Q: What does PBEsol give for Nb2SiS in Imm2?
A: The avg. Fermi velocity vF is 3.216 10⁵ m/s.

Q: What does r2SCAN give for B2 CoFe in Pm-3m (remark: doubtful)?
A: The avg. Fermi velocity vF is 5.713 10⁵ m/s.

Q: What does LDA give for Ag2CdMg in Pmm2 (on the lattice of Ag2CdTl) (remark: doubtful)?
A: The avg. Fermi velocity vF is 9.725 10⁵ m/s.

Task: estimate the r²SCAN+rVV10 result for ScBN2 in P-6m2.
Answer: avg. Fermi velocity vF 2.110 10⁵ m/s

Task: estimate the PW91 result for L11 PtCu.
Answer: avg. Fermi velocity vF 7.646 10⁵ m/s

Task: estimate the r2SCAN result for Ru (ruthenium metal).
Answer: avg. Fermi velocity vF 7.134 10⁵ m/s

Task: estimate the PBE result for ordered Sn0.5Ge0.5 in Fm-3m (remark: doubtful).
Answer: avg. Fermi velocity vF 13.49 10⁵ m/s

Task: estimate the PBE result for HfN (hafnium mononitride) in P63/mmc (remark: doubtful).
Answer: avg. Fermi velocity vF 4.778 10⁵ m/s

Task: estimate the PBE result for ZrN (zirconium mononitride) in P63/mmc (+0.75% biaxial strain in the (10-10) plane) (remark: doubtful).
Answer: avg. Fermi velocity vF 4.530 10⁵ m/s

Task: estimate the PBE result for bct tin in I4/mmm (started as I4/mmm) (remark: doubtful).
Answer: avg. Fermi velocity vF 14.84 10⁵ m/s

Q: What does PBEsol give for NiS (nickel monosulfide) in Fm-3m (-1% biaxial strain in the (001) plane)?
A: The avg. Fermi velocity vF is 7.105 10⁵ m/s, the total energy per atom referenced to zero strain is 2.928 meV/atom and the mean biaxial stress (tension positive) is -3.628 GPa.

Q: What does PBE give for hexagonal close-packed rhenium (+1% biaxial strain in the (11-20) plane) (remark: doubtful)?
A: The avg. Fermi velocity vF is 4.987 10⁵ m/s.